Computed values

compound	space group	case	method	result
orthorhombic lead cadmium fluoride Pb2CdF6	Immm, #71	element: F, temperature: 800, vacancies: 0	PET-MAD corrected by r2SCAN, by classical dynamics	log₁₀ D*_F (800 K, perfect crystal, MD with DFT-corrected potential, value or upper limit) -4.89 cm²/s; logarithm of the fluorine ion conductivity (or its upper limit) in the pristine crystal at 800 K 0.36 log₁₀ of S/cm; activation energy for F diffusion in the perfect crystal from MD with a DFT-corrected potential 0.29 eV
orthorhombic Ac-Pt compound AcPt	Cmcm, #63	-	DFT-PBE	formation energy -1.13 eV per atom
rhombohedral AlAsO3	R-3, #148	-	HSE06+D3	formation energy -2.21 eV per atom
InOCl	Pmmn	-	hybrid DFT (HSE06)	calculated min. direct gap 4.27 eV